Formula	Symmetry	Case	Method	Remark	Result
trigonal ordered Sr₀.₅Ca₀.₅O	P3̄m1	3 + 3 superlattice	GGA-PBEsol	-	B_0 103 GPa
orthorhombic Zr₄TaWAu₂	Pmma	2 + 2 superlattice	r²SCAN	-	cell volume per atom 20 Å^3/atom
Sr4CaCdN2Bi2	P4/mmm	1 + 1 superlattice	TASK	-	reciprocal of the direction-averaged inverse hole effective mass 0.226 m0
tetragonal Zr₄Ag	I4/mmm	-	r²SCAN+D3(BJ)	-	cell volume per atom 22 Å^3/atom
monoclinic Hf₂TaWSi₂	P2₁/m	4 + 4 superlattice	GGA-PBEsol	-	reflectivity at 589 nm 50.57 %; 589 nm refractive index 3.466; extinction coefficient κ (λ = 589 nm) 2.847; 193 nm refractive index 2.049; extinction coefficient κ (λ = 193 nm) 2.048
tetragonal TiRu	P4/nmm	-	r²SCAN	-	DOS within ~0.4 eV of E_F 0.773 states/eV per atom
trigonal SrMgNi₂Si₂	P3̄m1	-	r²SCAN	-	ΔH_f -0.5 eV per atom
AgCdInS3	Cm	-	r²SCAN	-	ΔH_f -0.6 eV per atom
monoclinic Ti₂CoSb	P2₁/m	-	LDA	doubtful: it includes the strain energy of another functional's geometry	ΔH_f -0.4 eV per atom
HfGeN2O	I4mm	-	HSE	-	cell volume per atom 15 Å^3/atom
rhombohedral Pt₂Mg₃Ag₃	R3̄m	1 + 1 superlattice	PET-OMat-S (machine-learned potential)	-	cell volume per atom 17 Å^3/atom
tetragonal SrCaTi₂O₆	P4/mmm	2 + 2 superlattice	r²SCAN	-	median photon energy hν for optical transitions 6.307 eV
rhombohedral Ta₃Ti₃Ge₂	R32	1 + 1 superlattice	HSE	-	theoretical band gap E_g 0.0 eV
monoclinic Zn₂Cd₂S₂SeTe	C2	1 + 1 superlattice	DD-RSH-CAM	-	theoretical band gap E_g 2.2 eV
hexagonal Ni₂C	P6₃/mmc	-	GGA-PBEsol	-	DOS within ~0.4 eV of E_F 0.268 states/eV per atom
monoclinic Ni₄In₃Sn₃	P2/m	1 + 1 superlattice	r²SCAN	-	cell volume per atom 18 Å^3/atom